Calculated properties

According to RPBE on r2SCAN+rVV10 geometries, a short-circuited Ag(110)/Hf0.5Zr0.5O2(001)/Ag(110) capacitor with a polar Pca2_1 film (single-domain ordered-alloy film of 8 cation layers, abrupt interfaces, fcc-Ag coherently strained to the film, cubic fluorite as the polarization reference) (remark: the same calculation in HSE06 missed its lab check; the electrode is strained by up to 6.8%; an electrode reconstructed) has an electron barrier (interface that the polarization points away from) of 2.50 eV, an electron barrier (interface that the polarization points toward) of 2.02 eV, a hole barrier (interface that the polarization points away from) of 1.69 eV and a hole barrier (interface that the polarization points toward) of 2.16 eV.
At the DD-r2SCAN + one-dimensional multiphonon theory with HSE06 coupling level, fluorine at the oxygen position in hexagonal lanthanum oxide in P-3m1 (O site surrounded by 6 La atoms averaging 2.73 Å away, m_tot(q = 0) = 1 μB, m_tot(q = -1) = 0 μB, q = -1 not in its ground-state configuration) (remark: from an extrapolated curve; such values missed their lab check badly, and real capture can be far faster) shows a direct multiphonon capture cross-section at 300 K (electron capture at charge 0) of 2.2e-14 cm².
At the HSE06 ΔSCF on r2SCAN+rVV10 geometries level, an N atom (in C9H24HfN3; bonded to 2 C and Hf, and to Al of the surface; one of 2 alike) of the adsorbed product of the step O-H* + Hf(NEtMe)4 → O-Hf(NEtMe)3* + HNEtMe on chlorinated alpha-Al2O3 (0001) with 5.1 terminal Cl per nm² plus 5.1 bridging OH per nm² (adsorption density 0.73 nm⁻²) (remark: its lab check passed, but had no case like this; the product may have lower forms) shows a core-level N 1s binding energy (from the vacuum level of the adsorbate-free surface, calibrated to one measured line) of 405.41 eV.
According to collision theory for hard spheres 5 Å across, the gas-phase abstraction RuH2(PF3)4 + OH → RuH(PF3)4 + H2O (remark: not checked against measurements; no saddle was found, and the real rate may be far lower) has a log10 of an upper bound on the rate constant in cm³ molecule⁻¹ s⁻¹ (100 °C, high-pressure limit) of -9.3, a log10 of an upper bound on the rate constant in cm³ molecule⁻¹ s⁻¹ (200 °C, high-pressure limit) of -9.2, a log10 of an upper bound on the rate constant in cm³ molecule⁻¹ s⁻¹ (300 °C, high-pressure limit) of -9.2 and a log10 of an upper bound on the rate constant in cm³ molecule⁻¹ s⁻¹ (400 °C, high-pressure limit) of -9.1.
According to GGA-PBEsol, the band of the bend of CH bonded to two C (mixed with the bend of CH bonded to two C and Cu; the 6th highest in wavenumber of 8 such; one mode per cell) at the reacting site after the step aniline → NHPh* + H* (aniline dissociates at a bond to H) on bare Cu(111) (0.9 nm² cell) (remark: not checked against measurements; the product may have lower forms) has an infrared intensity (per cell, field normal to the surface) of 0.7 km/mol.
According to binary-encounter-Bethe (BEB) theory on G0W0 levels//ωB97X-D3(BJ), gaseous Te(CF3)Cl (name: chloro(trifluoromethyl)tellurium) (remark: this method missed its lab check) has a peak total electron-impact ionization cross section of 12.8 Å².
At the rev-vdW-DF2 level, Ni(CO)2* → Ni(CO)* + CO* on Al-terminated NiAl(100) (remark: this method missed its lab check) shows an activation barrier from the adsorbed reactant of 0.73 eV.
At the HSE06 level, an O vacancy near the interface of monoclinic HfO2 with its (001) face on amorphous SiO2 (0.5 Å into the monoclinic HfO2 from interface 2, total charge 0, reaction: the O vacancy + H2 → 2 H on its cations) (remark: one path at one site in one model; the start is hardly a minimum; not checked against measurements) shows a forward barrier of 0.02 eV and a reaction energy (final less initial state) of -2.39 eV.
According to r2SCAN with half a core hole, an O atom (neighbours Ga at 1.84 Å (which has 4 O), Ga at 1.86 Å (5 O), Ga at 1.96 Å (5 O)) in Ga-Zn-O in the amorphous phase (Ga:Zn at. ratio 2:1) (quenched, defect-free, sample ID 8, 1 eV broadening applied, energy calibrant: measured ZnO peak) (remark: not checked against measurements; a learned potential made the glass) has a peak cross-section of the O K-edge absorption (1st of 3 peaks) of 1.20 Mb, a peak cross-section of the O K-edge absorption (2nd of 3 peaks) of 1.04 Mb and a peak cross-section of the O K-edge absorption (3rd of 3 peaks) of 0.67 Mb.
According to r²SCAN, a Ge dangling bond (backed by three Ge) with Sb in place of the Ge near the interface of GeO2 on Ge(001) (1.4 Å into the Ge from interface 2) (remark: one site in one model; one charge is only metastable; an unsure charge correction; the same calculation in HSE06 missed its lab check) has a transition level above valence band of Ge (0/-2) of 0.57 eV.
At the r²SCAN level, hydrogen at an interstitial site paired with fluorine at the oxygen position in HZO in Pc (on the O sublattice with 1 Hf and 2 Zr neighbours, average bond length 2.11 Å, total magnetization 1 μB for q = +1 and 0 μB for q = 0, in a metastable structure at q = 0) (remark: one charge is never the lowest (negative U); such energies were too low in their lab check) shows a vertical photoionization energy (electron release from charge 0) of 1.32 eV.
At the r²SCAN level, an O atom (bonded to 2 In, 1 Ga and 1 Zn; 3.30 Å from the defect) at an O vacancy holding one H (charge +1; as H on metal; the missing O was bonded to 1 In and 2 Zn; nearest metals Zn at 1.9 Å, Zn at 1.9 Å, In at 2.8 Å, Ga at 3.2 Å and Ga at 3.4 Å) in amorphous oxide with a metal composition of In:Ga:Zn = 1:1:2 (remark: such values missed their lab check; a learned potential made the glass) shows a quadrupole coupling C_Q of ¹⁷O of -2.39 MHz and a field-gradient asymmetry η of 0.23.
According to harmonic transition-state theory on rev-vdW-DF2, the splitting of surface-bound SiF3CH3 into surface-bound SiF2CH3 and one fluorine adatom on the silicon/titanium-terminated (131) face of C54 TiSi2 (a-axis shortest, c-axis longest) (remark: this method missed its lab check on barriers; DFT didn't follow the whole path) has a log10 of the forward rate constant in s⁻¹ (200 °C) of 9.2, a log10 of the forward rate constant in s⁻¹ (300 °C) of 9.7, a log10 of the forward rate constant in s⁻¹ (400 °C) of 10.1, a log10 of the backward rate constant in s⁻¹ (300 °C, per site at unit coverages) of 0.8 and a log10 of the reaction probability per collision from the gas (300 °C) of -0.2.
At the binary-encounter-Bethe (BEB) theory on G0W0 levels//ωB97X-D3(BJ) level, gaseous SiF3(NEtMe) (name: (ethylmethylamino)trifluorosilane) (remark: this method missed its lab check) shows a peak total electron-impact ionization cross section of 15.9 Å².
According to HSE06//r2SCAN+rVV10, the removal of one surface atom as AlCl3(g) on Cl-adsorbed AlN(10-10) (θ = 8.6 Cl/nm², initially adsorbate-free surface) (in-plane supercell area: 0.93 nm2) (remark: not checked against measurements; a rebuilt layer, which a real surface needn't reach; an upper bound) has a removal energy (at the easiest site found, with any ligands taken from the surface) of 2.64 eV.
According to r²SCAN, a Ga atom (bonded to 5 O at 1.83 to 2.18 Å) in amorphous In-Ga-Zn oxide (In:Ga:Zn = 1:4:1) (defect-free, quenched sample 5) (remark: such values missed their lab check; a learned potential made the glass) has a quadrupole coupling C_Q of ⁷¹Ga of 20.0 MHz and a field-gradient asymmetry η of 0.67.
According to r2SCAN+rVV10, a Cl atom (bonded to Si; accepting an H bond from O) of intact adsorbed SiHCl3 on hydroxylated wurtzite ZnO(0001) (5.6 bridging OH/nm²) (adsorption density 0.92 nm⁻²) (remark: the slab has an unscreened polarization field; at best metastable, as a reacted form is lower; a bond of the surface opens) has a bond length Cl-Si of 2.19 Å, a hydrogen-bond length from H to its acceptor (accepted from O) of 2.28 Å and a height above the adsorbate-free surface's top heavy atom of 3.0 Å.
According to GGA-PBEsol, the antipolar Pbca phase of ZrO2 (pinned to the (011) surface mesh of the polar phase at +2% biaxial strain, own lowest-energy film orientation) (remark: not checked against measurements) has a shortest edge of the pseudocubic cell of 5.024 Å, a middle edge of the pseudocubic cell of 5.090 Å and a longest edge of the pseudocubic cell of 5.362 Å.
According to r²SCAN, Ag on Ga's site in β-Ga2O3 in C2/m (charge -2, on the Ga site with 6 O at 1.94 to 2.07 Å) (remark: such values missed their lab check) has an initial-state O 1s binding-energy shift from the perfect crystal (one atom 2.2 Å from the defect's centre) of -1.54 eV, an initial-state O 1s binding-energy shift from the perfect crystal (mean over 2 atoms 2.3 Å from the defect's centre) of -1.40 eV, an initial-state O 1s binding-energy shift from the perfect crystal (one atom 2.4 Å from the defect's centre) of -1.30 eV, an initial-state O 1s binding-energy shift from the perfect crystal (mean over 2 atoms 2.5 Å from the defect's centre) of -1.29 eV, an initial-state O 1s binding-energy shift from the perfect crystal (one atom 3.0 Å from the defect's centre) of -0.33 eV and an initial-state O 1s binding-energy shift from the perfect crystal (one atom 3.4 Å from the defect's centre) of -0.53 eV.
At the r2SCAN + transition-state theory with a kT/h prefactor level, a near-interface V_O for SiO2 on polar 4H-SiC faces, model 3 (0.6 Å into the amorphous SiO2 from interface 2, the C face, (000-1), of 4H-SiC against SiO2, total charge 0, reaction: Si-C + HF → Si-F + H-C) (remark: one path at one site in one model; may include a change elsewhere in the stack; not checked against measurements) shows a log10 of the zero-point-corrected forward rate per second (at 125 °C) of -17.1, a log10 of the zero-point-corrected forward rate per second (at 400 °C) of -4.6, a log10 of the zero-point-corrected reverse rate per second (at 125 °C) of -27.5 and a log10 of the zero-point-corrected reverse rate per second (at 400 °C) of -10.8.
According to r2SCAN+rVV10, one HCl molecule in fluorosilicate glass (SiOF) with 7% F (modelled as Si36F8O68) (at one cell's bottleneck, in a ring of 10 Si and 10 O atoms, centred 1.74 Å from the nearest atom of the undisturbed glass, closest contact H to O 1.82 Å, at the transition state) (remark: the glass is a bond-switching model) has a harmonic wavenumber of the guest with the glass held still (highest mode) of 2740 cm-1, a harmonic wavenumber of the guest with the glass held still (2nd highest mode) of 580 cm-1, a harmonic wavenumber of the guest with the glass held still (3rd highest mode) of 380 cm-1, a harmonic wavenumber of the guest with the glass held still (4th highest mode) of 230 cm-1 and a harmonic wavenumber of the guest with the glass held still (5th highest mode) of 140 cm-1.
At the HSE06 level, an O vacancy with 2 N in place of 2 O beside it near the interface of amorphous ZrO2 on amorphous Al2O3 (0.1 Å into the amorphous Al2O3 from interface 1) (remark: one site in one model; a metastable level; the glass itself may hold the carrier; the defect moves or rebonds away from this site; includes a wider rearrangement of the stack; this method missed its lab check) shows a transition level above valence band of amorphous ZrO2 (0/-1) of 4.54 eV.
At the RPBE//rev-vdW-DF2 level, HCN* → CH* + N* on Cl-precovered, Si-terminated NbSi2(10-12) (3.9 Cl/nm²) (periodic surface cell of 1.53 square nanometres) (remark: the barrier may be far too high, as the path may not begin at the reactant's lowest pose; any barrier to entering the layer is left out) shows an energy of the transition state relative to the gas-phase reactant of -0.37 eV.
According to PBEsol + defect scattering theory, N at a vacancy of Ru near Ru on Al's site in tetragonal Ru2Al3 in I4/mmm (replacing one 2a Al atom) (remark: not checked against measurements) has a residual resistivity in the dilute limit (averaged over directions) of 99.6 μΩ cm per at.%.
At the r2SCAN-D4/SMD//B3LYP-D4 level, OH⁻-mediated Ge–Si bond breaking with N(CH3)4⁺ participation in the SiGe model compound Ge(SiH3)3-SiH3 in water (1 M pre-complexed etchant, +3 explicit H2O, direct reaction, no adduct formed) (remark: this method missed its lab check) shows a Gibbs energy of the reactant complex relative to the separated reactants (25 °C) of 30.8 kJ/mol, a Gibbs energy of the intermediate relative to the separated reactants (with the bond broken and a new group on the center, 25 °C) of 119.9 kJ/mol, a Gibbs energy of the second transition state relative to the separated reactants (H transfer, 25 °C) of 117.2 kJ/mol and a Gibbs energy of the product complex relative to the separated reactants (25 °C) of 35.9 kJ/mol.
According to r²SCAN, rhenium at the silicon position in orthorhombic silicon carbodiimide nitride in Aea2 (remark: the spin is unsure) has a local moment on the Re atom (charge +1, in its PAW sphere) of 1.46 μB, a local moment on the Re atom (charge 0, in its PAW sphere) of 0.74 μB and a local moment on the Re atom (charge -2, in its PAW sphere) of 0.76 μB.
At the HSE06 level, a Si vacancy with added H near the interface of Si3N4 on Si(001) (3.8 Å into the Si from interface 1) (remark: one site in one model; the defect moves or rebonds away from this site; includes a wider rearrangement of the stack; not checked against measurements) shows a binding energy (positive if bound) relative to interstitial H 8.5 Å into the Si (Fermi level at the CBM of Si) of 1.19 eV.
At the HSE06-D3(BJ)//r2SCAN+rVV10 level, the reaction O-Zr(C5H5)(NMe2)2* + H2O → O-Zr(C5H5)(NMe2)(OH)* + HNMe2 (co-reactant's ligand exchange; following O-H* + ZrCp(NMe2)3 → O-Zr(C5H5)(NMe2)2* + HNMe2; the grafted Zr is bonded to one O and one OH of the surface) on a-HfO2 surface with an areal OH density of 6.7 × 10¹⁴ cm⁻² (computational cell spanning 1.19 nm^2) (remark: r2SCAN+rVV10 missed its lab check on barriers; one patch of a glass that a learned potential made) shows an activation barrier (from the adsorbed state) of 0.60 eV, a transition-state energy (relative to the separated reactants) of -0.20 eV, a reverse barrier (from an intermediate) of 0.81 eV and an overall barrier (largest rise from any state to a later one, desorption included) of 0.61 eV.
At the HSE06 at r2SCAN's lattice level, Al on Si's site next to a vacancy of N in β-Si3N4 in P63/m (charge -1, Cs symmetry, local vibrational mode: the 2nd highest of 2, mostly of atoms other than the defect's Al, in a phonon gap) (remark: its lab check passed, but had no case like this) shows a harmonic wavenumber of 825 cm-1.
At the PBEsol on HSE06 geometries level, hydrogen at an interstitial site paired with a boron antisite on the nitrogen site in h-boron nitride (lattice parameters fixed at measured values, defect charge 0, total spin 1/2, approximate point group Cs) shows a net spin on all the B atoms of 0.71 electrons, a net spin on all the H atoms of 0.07 electrons and a net spin on all the N atoms of 0.22 electrons.
At the PBEsol ΔSCF on r2SCAN+rVV10 geometries level, a C atom (in C8H24N4Ta; bonded to 3 H and N; one of 8 alike) of reacted Ta(NMe2)5 (split into C8H24N4Ta (on Ru) and C2H6N (on Ru)) on pristine ruthenium (0001) substrate (adsorption density 0.99 nm⁻²) (remark: not checked against measurements; other products may be lower) shows a core-level C 1s binding-energy shift (relative to C bonded to 3 H and N in gaseous Ta(NMe2)5, after adding the adsorbate-free surface's work function) of 0.10 eV.
According to LDA, a parallel-stacked MoSi2N4 bilayer on the sliding path from AbBcBbA BcCaCcB to AbBcBbA CaAbAaC stacking (+2% in-plane biaxial strain, sites labeled bottom to top, uppercase for anions and lowercase for cations) (remark: not checked against measurements; the LDA lacks long-range dispersion) has an interlayer binding energy of 9.65 meV/Å².